Calculated properties

formula	space group	case	functional	remark	result
wurtzite GaN	-	molybdenum at an interstitial site, charge +1, spin 1/2, about C3v symmetry, nucleus: Ga with 4 N at 1.92 to 1.95 Å, 4.13 Å from the atom with the most spin, mean of 3 alike	DD-PBE0 on HSE06 geometries	-	quadrupole coupling eQVzz/h of ⁶⁹Ga 4.85 MHz; net spin on the atom (in its Voronoi cell) 0.001 electrons
bilayer GaSe-type Ga2SeTe, AbbA BccB stacking, top layer flipped relative to the bottom one so that Se faces Se, top layer Se-Ga-Ga-Te from the bottom	-	sites lettered from the bottom, anions in capitals	rev-vdW-DF2 with spin-orbit coupling	not checked against measurements	theoretical band gap 0.8 eV
zinc-blende ZnSe	#216	defect pair of a substitutional lithium impurity at the zinc site and a missing selenium atom, in its lowest form at each charge	DD-r2SCAN	not checked against measurements	lowest principal value of the elastic dipole (positive if it expands the crystal) (charge +1, Fermi level at the valence band top) 5.7 eV; middle principal value of the elastic dipole (positive if it expands the crystal) (charge +1, Fermi level at the valence band top) 8.1 eV; highest principal value of the elastic dipole (positive if it expands the crystal) (charge +1, Fermi level at the valence band top) 8.1 eV
Ir(MeCp)(chd) adsorbed on Ir(211) precovered with 7.7 CO per nm²	-	1.82 nm² cell, chd: 1,3-cyclohexadiene	RPBE//rev-vdW-DF2	the same calculation in rev-vdW-DF2 missed its lab check on clean surfaces; an adsorbate's ring lies on the surface, and has nearly left its metal	adsorption energy (negative if bound) 3.52 eV
aluminum interstitial in amorphous GeSe	-	charge +1, mean over cells	HSE06 on r2SCAN geometries	not checked against measurements; a learned potential made the glass; a lower path may be missing	barrier to migrate 10 Å from its lowest site 1.86 eV
(111) surface of diamond covered with hydrogen except at the reaction site	-	reaction SiH2(g) → SiH2* (addition to dangling bonds; one Si atom bonds to the bare site) at a bare C atom, a neighbouring C bears H, 0.88 nm² cell	r2SCAN+rVV10	not checked against measurements; a structure isn't fully relaxed	reaction energy (from the separated reactants to the product) -2.69 eV
gaseous ZrCl4(OH2)	-	name: aquatetrachlorozirconium	G0W0@ωB97X-D3(BJ)//ωB97X-D3(BJ)	not checked against measurements	binding energy of occupied level 1 (counted from the highest, with levels of like energy grouped) 11.5 eV; binding energy of occupied level 2 (counted from the highest, with levels of like energy grouped) 11.8 eV; binding energy of occupied level 3 (counted from the highest, with levels of like energy grouped) 12.0 eV; binding energy of occupied level 4 (counted from the highest, with levels of like energy grouped) 12.3 eV; binding energy of occupied level 5 (counted from the highest, with levels of like energy grouped) 12.7 eV; binding energy of occupied level 6 (counted from the highest, with levels of like energy grouped) 13.0 eV
clean (111) surface of platinum	-	Si atom (in C3H9Si; bonded to 3 C, and to Pt of the surface) of the adsorbed product of the step SiHMe3 → SiMe3* + H*, coverage 0.94 per nm²	r2SCAN ΔSCF on r2SCAN+rVV10 geometries	not checked against measurements; the program warned about the relaxation's electronic state; the product may have lower forms	core-level Si 2p3/2 binding-energy shift (relative to Si bonded to H and 3 C in gaseous SiHMe3, after adding the adsorbate-free surface's work function) -1.19 eV; initial-state part of the Si 2p3/2 shift (relative to Si bonded to H and 3 C in gaseous SiHMe3, after adding the adsorbate-free surface's work function) 1.36 eV; final-state (screening) part of the Si 2p3/2 shift (relative to Si bonded to H and 3 C in gaseous SiHMe3, after adding the adsorbate-free surface's work function) -2.55 eV
molybdenum phosphide MoP	#187	indium diffusing by the vacancy mechanism, on Mo's site, paired with a vacancy of Mo	r²SCAN	a structure wasn't relaxed in its final electronic state	Bader charge of In (in the lowest state) 0.98 e; magnetic moment of In (in the lowest state) 0 μB; relaxation volume (in the lowest state) 7.9 Å³; shortest In-P distance (in the lowest state) 2.58 Å; shortest In-Mo distance (in the lowest state) 3.14 Å
aqueous conversion of [Cu(C10H13N2O8)]⁻ (distorted octahedral, doublet, ligand bound by 2 amine N and 4 carboxyl O, protonated at carboxyl O) to [Cu(C10H13N2O8)(H2O)]⁻ (octahedral, doublet, ligand bound by 2 amine N and 3 carboxyl O, protonated at carboxyl O)	-	balanced by liquid water; ligand, in any protonation state: ethylenediaminetetraacetate	r2SCAN-D4/SMD//B3LYP-D4 with no outer waters	not checked against measurements	standard Gibbs energy change at 25 °C 10.8 kJ/mol
TiCl4* + Si* → TiCl3* + SiCl* on the Si/Ti-terminated Ti5Si3(0001) surface	-	-	RPBE//rev-vdW-DF2	the program warned about an electronic state; only an estimate, as no saddle converged	activation barrier from the separately adsorbed reactants 0.71 eV
alpha-quartz SiO2	#154	defect pair of a substitutional tin impurity at the silicon site and a substitutional tin impurity at the silicon site, charge -1, spin 1/2, about C1 symmetry, nucleus: O with 2 Sn at 1.97 to 2.03 Å, with the most spin	r2SCAN on HSE06 geometries	a lower, rearranged state exists	quadrupole coupling eQVzz/h of ¹⁷O 5.72 MHz; net spin on the atom (in its Voronoi cell) 0.344 electrons
bare β-Ga2O3 (010) surface	-	N atom (bonded to 2 C and Hf, and to Ga of the surface; N-C 1.49 to 1.50 Å, N-Hf 2.20 Å, N-surface Ga 2.02 Å) of intact adsorbed HfCp(NMe2)3, coverage 0.73 per nm²	PBEsol ΔSCF on r2SCAN+rVV10 geometries	its lab check passed, but had no case like this; the surface is metastable, as it has a lower form; partly dissociated, with a bond stretched by over 18%; a bond of the surface opens	core-level N 1s binding energy (from the vacuum level of the adsorbate-free surface, calibrated to one measured line) 404.92 eV
product complex of the gas-phase protolysis Ru(Me-amd)2(CO)2 + HCOOH → Ru(Me-amd)(HCOO)(CO)2 + HMe-amd	-	singlet; HMe-amd: N,N'-dimethylacetamidine, Me-amd: N,N'-dimethylacetamidinate	ωB97X-D3(BJ)	-	Ru-N distance (bond that the reaction breaks) 2.13 Å; Ru-N Mayer bond order (bond that the reaction breaks) 0.40; H-O distance (bond that the reaction breaks) 1.84 Å; H-O Mayer bond order (bond that the reaction breaks) 0.15; Ru-O distance (bond that the reaction forms) 2.12 Å; Ru-O Mayer bond order (bond that the reaction forms) 0.47
TS1 structure on the aqueous-phase pathway for Si–N scission of SiF3-N(CH3)2 (a molecular model of SiCN) by the OH⁻ anion	-	3 further explicit waters, etchant at 1 mol/L, associative path; at this point: Si-O forms and H transfer	ωB97M-V/SMD//B3LYP-D4	-	Si-N Wiberg bond order (bond to the leaving group) 0.83; intrinsic atomic orbital charge on the central Si 2.02 e; intrinsic atomic orbital charge on the leaving N -0.72 e; Si-O Wiberg bond order (forming bond) 0.13
the gas-phase dissociation Ti(SiMe3)(OMe)3 → Ti(SiMe3)(OMe)2 + OCH3	-	-	r2SCAN-D4//ωB97X-D3(BJ)	not checked against measurements	bond dissociation energy at 0 K 4.53 eV